Simulation summary

## C2N3Nb4W (No. 187), Bi substitutional on W (Bi_W), 1 out of 4
SCAN+rVV10 results
remark: doubtful: it includes the strain energy of another functional's geometry
substitution energy: 6.6 eV